Simulation summary

compound, symmetry, functional, theoretical energy gap [eV], observed
LiGaO2, P41212, r2SCAN, 3.91, LiGaO2 (Pna21): band gap = 5.2 eV